GGA-PBEsol gives a Cu(Al) center in Al12W in Im-3 (substituted fraction x = 1/48) a density of states within about 0.4 eV of the Fermi level of 0.387 states/eV per atom.

DFT-LDA predicts that Al16Rh7Ti6 in Fm-3m has a density of states within about 0.4 eV of the Fermi level of 0.565 states/eV per atom.

GGA-PBEsol gives a v(P) (q = 0) center in Rh5Sc2P2 in P4/mmm (36 atoms per supercell) a density of states within about 0.4 eV of the Fermi level of 0.593 states/eV per atom.

BEEF-vdW gives AlAuHf in P63/mmc a density of states within about 0.4 eV of the Fermi level of 0.658 states/eV per atom.

r²SCAN+SOC predicts that a Sb(Si) center in Ta2TiSi2 in P4/mbm (substituted fraction x = 1/12) has a density of states within about 0.4 eV of the Fermi level of 0.402 states/eV per atom.

HSE06 hybrid DFT predicts that a Cd(Pd) center (next to 5 Pd and 5 Ti) in Pd5Ti3 in P4/mmm (dopant: Cd, 20%) has a density of states within about 0.4 eV of the Fermi level of 0.544 states/eV per atom.

HSE06 hybrid DFT predicts that ordered CaMg0.5Zn1.5 in P63/mmc has a density of states within about 0.4 eV of the Fermi level of 0.435 states/eV per atom.

r2SCAN meta-GGA predicts that a Hg(Au) center (next to 1 Au, 1 In and 6 Sn) in Sn3InAu2 in P-6m2 (substituted fraction x = 1/12) has a density of states within about 0.4 eV of the Fermi level of 0.420 states/eV per atom.

r²SCAN+SOC gives CaGe2 in P-3m1 a density of states within about 0.4 eV of the Fermi level of 0.203 states/eV per atom.

r2SCAN meta-GGA gives a Ge(Ni) (q = 0) center (12-fold site) in Ni3BaGe2 in P63/mmc (36 atoms per supercell) a density of states within about 0.4 eV of the Fermi level of 0.589 states/eV per atom.

HSE06 hybrid DFT gives a Va(V) (q = 0) center in VTi2Hf2N5 in R-3m (40 atoms per supercell) a density of states within about 0.4 eV of the Fermi level of 0.303 states/eV per atom.

DFT-LDA gives Al2Cu9Sc in C2/m a density of states within about 0.4 eV of the Fermi level of 0.462 states/eV per atom.

HSE12 predicts that W5V4 in I4/mmm has a density of states within about 0.4 eV of the Fermi level of 0.586 states/eV per atom.

r2SCAN meta-GGA predicts that an As(Co) center (next to 3 B) in Cr23C6-type Co23B6 (substituted fraction x = 1/23) has a density of states within about 0.4 eV of the Fermi level of 0.840 states/eV per atom, a spin polarisation near the Fermi level of -62.86 %, a net spin moment of the cell of 33.73 μB and a largest spin moment on one atom of 2.297 μB.

HSEsol gives an Ag(Cu) center (site 2 of 4) in Sn3Cu10 in P63/m (substituted fraction x = 1/20) a density of states within about 0.4 eV of the Fermi level of 0.174 states/eV per atom.

GGA-PBEsol gives Zr5Si2As in Fmmm a density of states within about 0.4 eV of the Fermi level of 0.797 states/eV per atom.